{"formula": "Au", "sg": "Fm-3m", "case": "C at a vacancy trap site", "xc": "RPBE on rescaled r2SCAN geometries", "remark": "not checked against measurements", "log10 of the vacancies per host atom needed to trap half of the C (100 °C)": -3.2, "log10 of the vacancies per host atom needed to trap half of the C (400 °C)": -2.1, "log10 of the vacancies per host atom needed to trap half of the C (800 °C)": -1.6}
{"formula": "TiSi2", "sg": "Cmcm", "case": "one C atom captured by the Ti monovacancy", "xc": "r2SCAN+rVV10 on rescaled r2SCAN geometries", "remark": "not checked against measurements", "log10 of the vacancies per host atom needed to trap half of the C (100 °C)": -8.7, "log10 of the vacancies per host atom needed to trap half of the C (400 °C)": -5.0, "log10 of the vacancies per host atom needed to trap half of the C (800 °C)": -3.2}
{"formula": "MoN", "sg": "Pnma", "case": "one C atom captured by the Mo monovacancy", "xc": "r2SCAN", "remark": "not checked against measurements", "log10 of the vacancies per host atom needed to trap half of the C (100 °C)": -9.9, "log10 of the vacancies per host atom needed to trap half of the C (400 °C)": -5.4, "log10 of the vacancies per host atom needed to trap half of the C (800 °C)": -3.2}